Formula & Case & Functional & Remark & Reaction threshold energy from thermochemistry at 0 K [eV] \\
\hline
gas-phase dissociative electron attachment e⁻ + Co(MeCp)(chd) → Co(MeCp)⁻ + chd & chd: 1,3-cyclohexadiene & B2GP-PLYP-D3(BJ)//ωB97X-D3(BJ) & not checked against measurements & 2.91 \\
gas-phase dissociative ionization e⁻ + CoCp(SMe2) → Co(SMe2) + Cp⁺ + 2 e⁻ & - & B2GP-PLYP-D3(BJ)//ωB97X-D3(BJ) & not checked against measurements; a ground state's spin is unsure & 12.42 \\
gas-phase ion-pair formation e⁻ + ZrF3(NMe2) → ZrF3⁻ + NMe2⁺ (rearranged) + e⁻ & - & CCSD(T)//ωB97X-D3(BJ) & not checked against measurements & 8.58 \\
gas-phase dissociative ionization e⁻ + P(NH2)(NHtBu)2 → P(NHtBu)2⁺ + NH2 + 2 e⁻ & - & PBE0-D3(BJ)//ωB97X-D3(BJ) & not checked against measurements & 8.51 \\
F-atom loss on electron ionization of gaseous GeF4(OH2) (products: GeF3(OH2)⁺ + F + 2 e⁻) & - & CCSD(T)//ωB97X-D3(BJ) & not checked against measurements & 12.96 \\
gas-phase ion-pair formation e⁻ + InCl3(NCMe) → InCl3⁻ + MeCN⁺ + e⁻ & NCMe: acetonitrile & CCSD(T)//ωB97X-D3(BJ) & not checked against measurements & 10.68 \\
gas-phase dissociative electron attachment e⁻ + WCl5(OSiMe3) → WCl4(OSiMe3) + Cl⁻ & - & B2GP-PLYP-D3(BJ)//ωB97X-D3(BJ) & not checked against measurements & -1.10 \\
gas-phase ion-pair formation e⁻ + MnEt(CO)5 → Mn(CO)5⁻ + C2H5⁺ + e⁻ & - & PBE0-D3(BJ)//ωB97X-D3(BJ) & not checked against measurements; the double hybrid and the other functionals disagree & 7.26 \\